Relaxed structures from a DFT study of Co on Al's site at the threading screw (c-type) dislocation in AlN (P63mc)

They can include metastable forms and reference structures, such as a clean host or a free molecule. Learned potentials proposed many of the starting structures, and made any amorphous part.

The defect in the dipole's cell (Al335CoN336, charge +1, net moment 3 μB), relaxed in r2SCAN:
672
Lattice="17.0646 -18.8737 2.4891 20.2065 18.8737 -2.4891 0 0 9.9566" pbc="T T T"
N 26.641 11.683 -1.415
N 17.374 11.673 -1.333
N 15.839 14.325 -1.322
N 20.455 11.693 -1.205
N 23.55 11.693 -1.234
N 18.903 14.406 -1.097
Al 14.229 9.882 -1.029
N 22.001 14.404 -1.047
Al 26.669 9.883 -0.869
Al 15.801 7.219 -0.828
Al 17.351 9.88 -0.768
Al 15.795 12.533 -0.828
N 20.443 17.109 -0.788
Al 25.116 7.191 -0.741
Al 20.452 9.887 -0.654
Al 23.56 9.888 -0.688
Al 25.116 12.58 -0.673
Al 17.349 4.502 -0.559
Al 18.901 7.188 -0.649
Al 22.008 7.19 -0.619
Al 18.897 12.582 -0.623
Al 22.006 12.584 -0.572
Al 20.455 4.495 -0.466
Al 23.571 4.493 -0.515
Al 17.336 15.266 -0.508
Al 20.449 15.276 -0.385
Al 18.907 1.807 -0.234
Al 22.019 1.805 -0.222
N 34.371 1.811 -0.233
N 4.91 4.509 -0.11
N 31.201 1.829 0.027
Al 1.8 0.886 0.093
Al 4.895 0.885 0.09
Al 35.962 0.882 0.15
N 7.978 4.616 0.092
Al 14.122 -0.923 0.196
Al 7.938 0.929 0.248
N 9.334 2.074 0.17
N 32.825 4.508 0.227
Al 26.608 -0.906 0.264
Al 32.788 0.906 0.287
N 9.598 7.208 0.395
Al 15.771 -3.579 0.492
Al 25.081 -3.593 0.518
Al 6.452 3.598 0.478
N 11.155 9.892 0.535
N 11.066 -4.499 0.601
N 11.159 4.503 0.583
N 29.796 -4.505 0.653
Al 11.064 1.5 0.67
N 29.714 4.493 0.706
Al 12.667 -3.526 0.823
Al 29.749 -1.46 0.81
Al 7.978 6.35 0.802
N 12.71 7.204 0.754
Al 26.608 -6.331 0.88
Al 28.101 -3.745 0.913
Al 31.314 3.524 0.924
Al 9.447 3.772 0.878
N 28.189 7.189 0.89
N 14.258 9.899 0.873
N 12.875 1.96 1.035
N 26.632 9.876 1.031
N 7.975 -4.484 1.057
N 31.507 -1.969 1.113
N 26.628 4.481 1.141
N 14.284 4.552 1.092
N 15.818 7.21 1.073
N 17.36 9.903 1.131
N 15.799 12.608 1.067
Al 11.131 -6.282 1.181
N 9.559 -1.734 1.221
Al 11.117 6.302 1.161
N 25.085 7.185 1.156
N 20.449 9.896 1.247
N 23.541 9.895 1.212
N 25.087 12.596 1.229
Al 9.572 -8.986 1.325
Al 29.738 -6.306 1.259
N 4.896 -4.475 1.348
N 28.199 1.731 1.305
N 17.349 4.472 1.341
Al 29.781 6.285 1.294
N 18.903 7.183 1.252
N 21.996 7.183 1.282
Al 12.671 8.995 1.311
N 18.899 12.611 1.277
N 21.993 12.604 1.328
N 20.447 4.472 1.435
N 23.548 4.473 1.387
N 17.332 15.317 1.382
Al 9.563 -3.615 1.511
N 6.424 -1.773 1.528
Al 28.221 8.984 1.473
Al 14.219 11.684 1.467
N 20.438 15.305 1.513
Al 8.015 -6.297 1.554
Al 31.324 -3.699 1.63
N 15.774 1.747 1.575
N 25.079 1.77 1.58
Al 28.212 3.624 1.607
Al 12.705 3.68 1.554
Al 14.237 6.342 1.57
Al 26.662 6.301 1.648
Al 15.787 9.004 1.617
N 3.343 -1.768 1.671
N 34.396 -1.747 1.651
N 18.886 1.767 1.668
N 21.994 1.768 1.679
Al 25.104 8.984 1.722
Al 17.335 11.69 1.745
Al 26.65 11.654 1.668
Al 15.748 14.394 1.734
Al 17.335 6.295 1.81
Al 18.892 8.988 1.798
Al 21.999 8.989 1.836
Al 23.552 11.684 1.844
Al 6.465 -3.608 1.917
Al 15.774 3.605 1.91
Al 20.445 6.292 1.912
Al 23.553 6.294 1.865
Al 20.442 11.688 1.871
N 17.309 -0.931 1.988
N 20.436 -0.925 1.979
N 23.548 -0.93 2.015
N 1.79 0.926 1.994
N 4.896 0.932 1.996
N 35.941 0.93 2.045
Al 25.108 3.61 1.973
Al 18.874 14.386 1.979
Al 21.994 14.38 2.03
Al 3.354 -3.599 2.078
N 14.099 -0.977 2.116
N 26.613 -0.948 2.138
N 7.943 0.943 2.113
Al 18.886 3.599 2.073
Al 21.996 3.6 2.091
Al 7.878 -0.884 2.223
Al 10.667 -0.713 2.204
Al 14.14 0.945 2.183
N 32.74 0.959 2.213
N 18.863 -14.375 2.334
N 18.877 -3.611 2.257
N 21.993 -3.611 2.273
Al 32.776 -0.956 2.283
Al 4.889 -0.909 2.337
Al 29.321 0.723 2.279
Al 17.319 0.909 2.333
Al 26.536 0.891 2.279
Al 20.424 17.07 2.281
N 15.739 -14.373 2.432
N 20.432 -6.293 2.436
N 15.755 -3.618 2.388
N 25.104 -3.619 2.421
Al 1.795 -0.908 2.381
Al 35.952 -0.909 2.391
Al 20.433 0.909 2.367
Al 23.528 0.91 2.361
N 10.975 1.003 2.434
N 6.47 3.624 2.384
N 17.312 -11.687 2.516
N 20.424 -11.677 2.483
N 18.873 -8.988 2.518
N 21.981 -8.975 2.549
N 17.32 -6.299 2.49
N 23.548 -6.299 2.53
N 23.522 -11.644 2.6
N 15.765 -9.001 2.634
N 29.628 -1 2.565
N 14.196 -11.677 2.699
N 25.101 -8.991 2.728
N 14.208 -6.338 2.691
N 12.637 -3.68 2.729
Al 15.745 -1.768 2.726
Al 18.874 -1.781 2.662
Al 21.984 -1.783 2.679
Al 3.349 1.784 2.676
N 9.551 3.7 2.737
N 8.024 6.33 2.703
N 26.649 -6.319 2.779
N 28.178 -3.687 2.773
Al 25.072 -1.787 2.798
Al 6.431 1.788 2.773
Al 34.391 1.768 2.8
N 31.286 3.665 2.831
Al 17.316 -15.292 2.881
Al 20.419 -15.293 2.856
N 12.641 -8.991 2.89
Al 20.431 -4.477 2.91
Al 18.875 -12.595 3.034
N 11.075 -11.679 3.006
Al 17.33 -4.478 2.965
Al 23.531 -4.483 2.995
Al 9.49 1.854 3.044
Al 4.905 4.488 2.966
Al 14.211 -15.291 3.056
Al 15.773 -12.593 3.14
Al 21.969 -12.585 3.077
Al 17.333 -9.896 3.145
Al 20.427 -9.885 3.105
Al 18.882 -7.183 3.069
Al 21.976 -7.176 3.094
N 11.082 -6.3 3.082
Al 28.106 -1.86 3.098
N 11.159 6.28 3.062
Al 23.514 -9.868 3.218
N 9.532 -8.989 3.223
Al 15.791 -7.203 3.194
N 29.774 -6.28 3.159
Al 14.243 -4.536 3.175
Al 7.975 4.525 3.223
N 29.737 6.299 3.195
N 12.71 8.975 3.211
Al 14.229 -9.887 3.329
Al 25.07 -7.196 3.271
Al 26.603 -4.519 3.272
Al 12.725 -1.957 3.314
Al 32.892 4.535 3.268
Al 12.67 -12.582 3.39
N 9.42 -3.722 3.381
Al 31.384 1.949 3.415
N 28.191 8.989 3.373
N 14.262 11.676 3.364
Al 26.632 -9.878 3.468
Al 12.679 -7.198 3.479
N 7.954 -6.329 3.454
N 31.272 -3.517 3.521
N 12.672 3.526 3.451
N 28.083 3.713 3.479
N 14.251 6.274 3.465
N 26.612 6.326 3.549
Al 9.565 7.194 3.466
N 15.809 8.978 3.515
Al 11.122 -9.891 3.629
Al 28.181 -7.192 3.575
N 25.081 8.993 3.623
Al 11.123 9.887 3.616
N 17.363 11.684 3.641
N 26.632 11.671 3.569
N 15.824 14.389 3.62
Al 11.099 -4.51 3.666
Al 11.074 4.497 3.681
N 17.351 6.269 3.709
N 18.905 8.977 3.697
N 21.996 8.984 3.737
N 23.545 11.7 3.745
Al 9.566 -7.205 3.84
Al 29.691 -4.506 3.751
N 6.422 -3.575 3.826
N 10.961 -1.372 3.798
N 15.79 3.563 3.801
Al 29.754 4.518 3.771
N 20.447 6.273 3.812
N 23.538 6.276 3.768
Al 12.663 7.189 3.843
N 20.451 11.695 3.773
N 29.619 1.35 3.878
N 25.08 3.574 3.881
N 18.898 14.406 3.882
N 22.001 14.407 3.932
N 3.331 -3.571 3.977
N 18.891 3.572 3.971
N 21.989 3.571 3.991
Al 28.217 7.207 3.961
Al 14.226 9.881 3.951
N 7.897 -0.867 4.07
N 14.131 0.866 4.098
N 26.574 0.874 4.14
Al 14.2 4.486 4.146
Al 15.777 7.189 4.149
Al 26.661 9.879 4.113
Al 15.787 12.57 4.125
Al 7.964 -4.592 4.173
Al 9.283 -2.052 4.205
N 4.87 -0.876 4.237
N 32.69 -0.88 4.205
N 17.316 0.876 4.226
Al 26.613 4.59 4.249
Al 25.091 7.218 4.24
Al 17.339 9.881 4.205
N 20.453 17.109 4.183
Al 30.954 -1.744 4.269
N 1.776 -0.878 4.28
N 35.917 -0.877 4.283
N 20.435 0.88 4.266
N 23.53 0.876 4.26
Al 12.466 1.765 4.253
Al 27.961 2.052 4.298
Al 18.886 7.187 4.327
Al 20.445 9.888 4.324
Al 23.551 9.897 4.291
Al 25.114 12.584 4.305
Al 4.895 -4.501 4.426
Al 17.317 4.492 4.416
Al 21.995 7.194 4.36
Al 18.893 12.582 4.354
Al 22.002 12.587 4.406
Al 20.436 4.496 4.512
Al 23.541 4.503 4.466
Al 17.338 15.274 4.465
N 15.811 -1.824 4.621
N 18.903 -1.81 4.561
N 22.02 -1.808 4.58
N 3.37 1.81 4.577
Al 15.713 1.802 4.595
Al 20.452 15.277 4.589
Al 6.425 -1.807 4.665
N 25.163 -1.804 4.699
Al 34.317 -1.801 4.673
N 6.51 1.81 4.675
Al 18.867 1.806 4.737
Al 25.07 1.811 4.706
N 34.427 1.82 4.697
N 17.307 -15.261 4.781
N 20.422 -15.261 4.757
N 20.451 -4.495 4.811
Al 3.336 -1.806 4.755
Al 21.982 1.807 4.762
N 18.875 -12.577 4.934
N 17.337 -4.506 4.864
N 23.576 -4.496 4.898
N 28.336 -1.867 4.939
N 9.692 1.858 4.9
N 4.934 4.5 4.869
N 14.188 -15.26 4.952
N 15.758 -12.576 5.04
N 21.985 -12.568 4.979
N 17.329 -9.896 5.045
N 20.437 -9.881 5.007
N 18.888 -7.193 4.969
N 22.001 -7.183 4.995
N 23.546 -9.871 5.118
N 15.79 -7.226 5.093
N 14.269 -4.613 5.071
N 12.914 -2.072 5.147
Al 17.354 -0.883 5.06
Al 20.452 -0.884 5.056
Al 23.568 -0.882 5.097
Al 1.813 0.886 5.072
Al 4.929 0.882 5.079
Al 35.985 0.884 5.115
N 8.055 4.517 5.114
Al 17.308 -17.09 5.187
N 14.209 -9.878 5.228
N 25.116 -7.196 5.17
N 26.698 -4.512 5.167
Al 14.31 -0.927 5.222
Al 26.763 -0.921 5.217
Al 8.123 0.924 5.178
N 32.895 4.603 5.166
N 12.649 -12.543 5.281
Al 18.894 -3.578 5.336
Al 32.945 0.92 5.323
N 31.532 2.05 5.266
Al 18.872 -14.393 5.411
N 26.669 -9.885 5.367
N 12.649 -7.204 5.381
Al 22 -3.578 5.351
N 9.611 7.197 5.365
Al 15.77 -14.394 5.51
N 11.09 -9.887 5.53
N 28.236 -7.2 5.473
Al 20.438 -6.275 5.515
Al 15.796 -3.595 5.454
Al 25.109 -3.579 5.508
Al 6.476 3.581 5.473
N 11.158 9.887 5.515
Al 17.332 -11.695 5.594
Al 20.426 -11.686 5.561
Al 18.884 -8.984 5.595
Al 21.978 -8.974 5.63
Al 17.343 -6.285 5.565
Al 23.541 -6.277 5.612
N 11.087 -4.5 5.566
N 29.807 -4.507 5.649
Al 11.183 -1.498 5.649
N 11.179 4.501 5.574
Al 23.514 -11.668 5.688
Al 15.797 -9.001 5.713
N 9.536 -7.199 5.741
Al 29.854 1.378 5.715
N 29.731 4.509 5.669
N 12.706 7.191 5.74
Al 14.235 -11.673 5.772
Al 25.083 -8.985 5.807
Al 14.269 -6.346 5.784
Al 9.578 3.529 5.799
Al 8.018 6.295 5.774
N 14.26 9.883 5.85
Al 26.643 -6.291 5.854
Al 12.8 -3.769 5.857
Al 28.212 -3.535 5.855
N 28.187 7.206 5.862
Al 12.679 -8.991 5.968
N 9.371 -1.957 6.017
Al 31.429 3.761 5.957
N 14.271 4.484 6.028
N 15.812 7.187 6.045
N 26.643 9.899 6.013
N 15.836 12.553 6.026
Al 11.125 -11.675 6.091
Al 11.129 -6.298 6.146
N 7.962 -4.549 6.077
N 28.09 1.914 6.14
N 25.085 7.203 6.141
N 17.367 9.878 6.104
Al 29.736 -6.292 6.249
N 12.686 1.736 6.193
N 26.628 4.53 6.154
Al 11.114 6.283 6.152
N 18.906 7.177 6.228
N 20.454 9.892 6.225
N 23.545 9.902 6.192
N 25.101 12.608 6.205
Al 9.574 -8.988 6.3
N 4.895 -4.468 6.326
N 31.316 -1.729 6.285
N 17.35 4.474 6.319
Al 29.779 6.31 6.263
N 21.999 7.183 6.261
Al 12.674 8.984 6.289
N 18.911 12.599 6.256
N 22.003 12.604 6.306
N 20.453 4.47 6.413
N 23.552 4.47 6.366
Al 14.235 11.666 6.435
N 17.37 15.304 6.376
Al 9.541 -3.676 6.537
Al 31.305 -3.629 6.544
N 15.822 1.774 6.5
Al 12.682 3.616 6.483
Al 14.231 6.297 6.524
Al 28.227 8.999 6.452
N 20.463 15.304 6.489
Al 8.009 -6.338 6.556
N 34.42 -1.758 6.575
N 6.472 -1.745 6.561
N 25.131 1.749 6.603
N 18.904 1.769 6.639
Al 28.213 3.677 6.626
Al 26.663 6.334 6.646
Al 15.787 8.985 6.589
Al 26.675 11.688 6.646
N 3.358 -1.764 6.656
N 22.013 1.766 6.663
Al 25.11 9.002 6.704
Al 17.357 11.655 6.723
Al 15.836 14.284 6.73
Al 17.338 6.293 6.788
Al 23.558 6.295 6.844
Al 18.9 8.978 6.776
Al 22.005 8.989 6.814
Al 23.564 11.691 6.822
Al 6.471 -3.602 6.896
Al 15.781 3.608 6.888
Al 20.449 6.289 6.891
Al 20.456 11.682 6.85
N 17.353 -0.93 6.966
N 20.46 -0.924 6.958
N 23.58 -0.93 6.994
N 1.813 0.927 6.972
N 4.938 0.933 6.974
N 35.974 0.934 7.02
Al 18.892 3.6 7.048
Al 25.119 3.606 6.953
Al 18.909 14.372 6.959
Al 22.016 14.379 7.008
N 17.316 -17.063 7.086
Al 3.358 -3.596 7.059
N 26.76 -0.964 7.128
N 14.306 -0.941 7.087
N 8.147 0.979 7.098
Al 22.004 3.599 7.073
N 18.892 -3.611 7.237
Al 8.107 -0.943 7.167
Al 11.577 0.719 7.177
Al 14.367 0.886 7.196
Al 26.735 0.937 7.233
N 32.92 0.955 7.192
N 18.876 -14.376 7.312
N 22.008 -3.611 7.251
Al 4.926 -0.907 7.319
Al 32.964 -0.871 7.292
Co 30.209 -0.712 7.275
Al 17.358 0.911 7.307
Al 20.453 0.909 7.345
Al 23.568 0.909 7.343
Al 20.479 17.067 7.267
N 15.76 -14.367 7.41
N 20.441 -6.296 7.415
N 15.779 -3.621 7.36
N 25.127 -3.613 7.404
N 11.275 -0.998 7.41
Al 1.81 -0.907 7.358
Al 35.982 -0.907 7.359
N 6.491 3.62 7.368
N 17.322 -11.684 7.495
N 20.436 -11.682 7.462
N 18.881 -8.99 7.497
N 21.992 -8.984 7.529
N 17.33 -6.301 7.466
N 23.557 -6.297 7.511
N 23.547 -11.673 7.585
N 15.775 -8.991 7.613
Al 18.9 -1.782 7.644
N 29.831 0.973 7.607
N 14.219 -11.647 7.672
N 25.109 -8.994 7.705
N 14.225 -6.325 7.685
N 26.669 -6.318 7.747
N 12.696 -3.696 7.716
Al 15.817 -1.785 7.747
Al 22.006 -1.782 7.655
Al 25.124 -1.771 7.742
Al 3.373 1.784 7.651
Al 6.502 1.77 7.708
N 9.608 3.682 7.705
N 8.037 6.339 7.665
Al 20.434 -15.294 7.834
N 28.249 -3.636 7.763
Al 34.457 1.792 7.823
N 31.325 3.683 7.819
Al 17.329 -15.292 7.86
N 12.646 -8.98 7.868
Al 17.344 -4.484 7.94
Al 20.443 -4.479 7.888
Al 4.916 4.48 7.947
Al 14.23 -15.275 8.02
Al 18.883 -12.595 8.013
N 11.088 -11.663 7.993
Al 18.889 -7.185 8.047
N 11.088 -6.276 8.047
Al 23.546 -4.479 7.974
Al 12.757 -1.85 8.02
Al 15.783 -12.584 8.115
Al 21.981 -12.593 8.059
Al 17.339 -9.893 8.125
Al 20.433 -9.889 8.084
Al 21.985 -7.18 8.072
N 29.783 -6.295 8.149
Al 31.413 1.858 8.133
N 11.162 6.301 8.053
Al 23.528 -9.885 8.194
N 9.537 -8.969 8.202
Al 15.802 -7.197 8.181
Al 25.083 -7.195 8.241
Al 14.272 -4.521 8.203
Al 26.639 -4.514 8.207
Al 28.151 -1.871 8.213
Al 8.003 4.538 8.152
N 29.738 6.279 8.164
N 12.712 8.986 8.189
Al 14.24 -9.869 8.309
Al 9.519 1.958 8.293
Al 32.914 4.522 8.292
N 14.267 11.673 8.335
Al 12.707 -12.529 8.375
Al 26.635 -9.889 8.444
N 31.427 -3.685 8.427
N 9.574 -3.522 8.435
N 12.825 3.723 8.354
N 14.291 6.329 8.425
Al 9.566 7.197 8.45
N 28.195 8.979 8.352
Al 12.683 -7.187 8.452
N 7.995 -6.271 8.451
N 28.222 3.523 8.524
N 26.65 6.27 8.541
N 15.821 8.994 8.49
Al 11.126 -9.875 8.61
Al 28.187 -7.196 8.557
Al 11.146 4.51 8.639
N 25.095 8.979 8.602
Al 11.121 9.884 8.593
Al 11.172 -4.493 8.663
Al 29.767 -4.513 8.712
N 17.365 6.277 8.69
N 23.552 6.268 8.743
N 18.914 8.975 8.677
N 22.003 8.981 8.715
Al 9.583 -7.184 8.831
N 6.456 -3.56 8.787
N 11.284 1.375 8.774
N 15.823 3.576 8.798
N 25.111 3.559 8.845
Al 29.813 4.505 8.771
N 20.459 6.271 8.791
Al 12.679 7.204 8.809
N 29.963 -1.207 8.875
N 18.914 3.572 8.948
Al 28.231 7.193 8.949
N 3.355 -3.57 8.958
N 14.347 0.869 9.043
N 22.011 3.57 8.971
Al 8.046 -4.484 9.131
N 8.115 -0.864 9.082
N 32.996 -0.858 9.141
N 26.76 0.858 9.142
Al 14.282 4.592 9.144
Al 9.78 -1.764 9.239
N 4.932 -0.874 9.212
N 17.373 0.877 9.207
N 20.466 0.879 9.244
N 23.584 0.875 9.237
Al 12.962 2.054 9.179
Al 26.688 4.492 9.213
Al 31.64 -2.047 9.265
N 1.816 -0.878 9.257
N 36.002 -0.873 9.259
Al 28.391 1.783 9.332
Al 4.929 -4.49 9.401
N 18.878 -1.808 9.545
Al 6.534 -1.8 9.58
N 15.736 -1.808 9.649
N 22 -1.809 9.555
N 25.109 -1.818 9.641
N 3.346 1.813 9.55
N 6.436 1.826 9.605
Al 15.819 1.808 9.636
Al 25.166 1.804 9.634
N 20.434 -15.26 9.733
Al 3.382 -1.804 9.726
Al 34.47 -1.809 9.71
N 17.318 -15.259 9.76
N 17.312 -4.497 9.843
N 20.436 -4.495 9.789
N 14.206 -15.252 9.925
N 18.876 -12.575 9.913
N 18.877 -7.188 9.948
N 23.553 -4.502 9.874
N 12.552 -1.856 9.877
N 15.762 -12.569 10.016
N 21.989 -12.573 9.959
N 17.322 -9.885 10.025
N 20.433 -9.882 9.985
N 21.99 -7.186 9.972
Al 17.318 -0.881 10.05
Al 20.436 -0.885 10.035
N 23.54 -9.876 10.092
N 15.765 -7.197 10.078
N 25.096 -7.216 10.141
N 26.631 -4.582 10.105
N 14.191 -4.515 10.094
N 28.081 -2.012 10.107
Al 23.542 -0.884 10.067
Al 17.33 -17.088 10.167
N 14.205 -9.874 10.209
N 12.658 -12.553 10.275
N 26.666 -9.885 10.345
Al 18.878 -3.577 10.314
Al 21.984 -3.579 10.329
Al 18.88 -14.392 10.39
N 12.635 -7.195 10.351
Al 15.78 -14.384 10.486
Al 20.428 -11.687 10.539
N 11.089 -9.887 10.508
N 28.224 -7.202 10.459
Al 17.331 -6.277 10.548
Al 20.43 -6.275 10.492
Al 17.332 -11.688 10.572
Al 18.88 -8.981 10.574
Al 21.975 -8.976 10.605
Al 23.529 -6.284 10.586
Al 23.518 -11.671 10.657
Al 15.786 -8.984 10.693
N 9.539 -7.192 10.728
Al 14.239 -11.67 10.758
Al 25.073 -8.995 10.784
Al 14.228 -6.292 10.756
Al 12.676 -8.982 10.946
Al 11.126 -11.678 11.065
N 17.297 -17.062 12.068
